According to DFT (r2SCAN), monoclinic ScTi₄N₅ (scandium titanium nitride) (C2/m) has a cell volume per atom of 10 Å3/atom.

According to r²SCAN with the RPA's correction, a neutral vacant lanthanum site in tetragonal LaRh₂Ge₂ (lanthanum rhodium germanide) (I4/mmm) has a formation energy of a neutral La vacancy including the random phase approximation correction of 4.31 eV.

At the DFT (r2SCAN) level, the (11-22) surface of Fe5Si3 (P63/mcm) shows a work function Φ of 4.6 eV.

At the DFT (r2SCAN) level, tetragonal Ni₆SnTe₂ (nickel tin telluride) (I4mm) (remark: the magnetic order is undecided) shows a largest site-resolved magnetic moment of 0.15 μ_B, a Js of 0.02 T, an absolute spin polarisation at the Fermi level of 11 % and a ferromagnetic stabilization energy relative to the lowest competing magnetic order of 0.0 meV per magnetic atom.

At the DFT (r2SCAN) level, the (111) surface plane of orthorhombic LaAsTe (Pnma) shows an ionization potential of 4.2 eV.

According to r²SCAN+rVV10, the (110) surface plane of monoclinic HgCu₂SiSeS₃ (Cm) (remark: about 0.4 eV more on a face of like energy; a learned potential puts a cut that couldn't be used 0.12 J/m² lower) has an E_vac − E_CBM (semilocal DFT) of 4.41 eV and a semilocal ionization energy of 5.02 eV.

According to hybrid DFT (HSE06), AlSb2Se2Br4 (P-1) has a theoretical min. direct gap of 1.75 eV.

According to DFT (r2SCAN), trigonal Hf₂ZrC₃ (hafnium zirconium carbide) (P3̄m1) has a cell volume per atom of 13 Å3/atom.

At the the study of adsorption in HSE06+D4 (starting from r²SCAN's structures) level, the (101̄0) surface plane of hexagonal Zn₂InGaO₅ (zinc indium gallium oxide) (P6₃/mmc) shows an adsorption energy E_ads of H₂O calculated using HSE06 with the D4 dispersion correction of -1.20 eV, an adsorption energy E_ads of NH₃ calculated using HSE06 with the D4 dispersion correction of -1.35 eV and an E_ads(H₂O) − E_ads(NH₃) (HSE06+D4) of 0.15 eV.

At the DD-r²SCANH with spin-orbit coupling level, tetragonal Cd₅OS₄ (I4̄m2) shows a theoretical band gap of 2.2 eV.

At the DFT (r2SCAN) level, orthorhombic CaSn intermetallic (Cmcm) shows a cell volume per atom of 30 Å3/atom.

At the r²SCAN+rVV10 level, TlZnScS3 (Cmcm) shows a cell volume per atom of 22 Å3/atom.